{"compound": "Rb2CdSnTe4", "space_group": "I-42m", "method": "PBEsol", "G_VRH [GPa]": 9.69, "VRH Young's modulus [GPa]": 24.60, "stiffness matrix element C11 [GPa]": 30.50, "stiffness matrix element C12 [GPa]": 11.08, "stiffness matrix element C13 [GPa]": 8.40}
{"compound": "MgAgAlSe3", "space_group": "Cm", "method": "LDA", "calculated min. direct gap [eV]": 0.764}
{"compound": "V3W5", "space_group": "Im-3m", "system": "under uniaxial strain of -2.4% in the [111] direction", "method": "r2SCAN", "electronic density of states near the Fermi level (within about 0.2 eV) [states/eV per atom]": 0.556, "uniaxial stress (tension positive) [GPa]": -7.787}
{"compound": "YAgTeSe", "space_group": "P2/m", "method": "PET-MAD-S 1.6 (machine-learned potential)", "B0 [GPa]": 47}
{"compound": "V4Co5Sb5", "space_group": "I-4", "system": "(100) in-plane biaxial strain of +2%, no out-of-plane cell relaxation", "method": "PBEsol", "calculated band gap [eV]": 0.59}
{"compound": "C2H4N4", "space_group": "Cc", "method": "PBEsol+D3", "remark": "doubtful", "directionally averaged hole effective mass (harmonic mean) [m_0]": 4.000}
{"compound": "HfSn3Se8", "space_group": "P-3m1", "system": "in the VSn3Se8 lattice", "method": "LDA", "electronic density of states near the Fermi level (within about 0.4 eV) [states/eV per atom]": 0.239}
{"compound": "K2Cd2STeSe", "space_group": "Cm", "system": "(001) in-plane biaxial strain of +1.5%", "method": "CHGNet 0.3.0 (machine-learned potential)", "cell volume per atom [Å³/atom]": 33.9}
{"compound": "Ir2Sn2SeS", "space_group": "Pc", "system": "(010) in-plane biaxial strain of -2.4%", "method": "r2SCAN", "directionally averaged hole effective mass (harmonic mean) [m_0]": 0.369, "E_strained − E_unstrained [meV/atom]": 20.93, "average in-plane normal stress (+ tensile, − compressive) [GPa]": -7.372}
{"compound": "LaCr2Si2", "space_group": "I4/mmm", "method": "BEEF-vdW", "electronic density of states near the Fermi level (within about 0.2 eV) [states/eV per atom]": 0.531, "largest atomic spin magnetic moment [μ_B]": 2.301}
{"compound": "Mo2IrO6", "space_group": "P-3m1", "method": "r2SCAN+rVV10", "remark": "not the ground state", "electronic density of states near the Fermi level (within about 0.2 eV) [states/eV per atom]": 0.161, "near-EF spin polarization [%]": -13.73, "largest atomic spin magnetic moment [μ_B]": 1.782}
{"compound": "HgN3", "space_group": "P2_1/c", "system": "at 0.5 GPa", "method": "B1WC", "calculated min. direct gap [eV]": 3.580}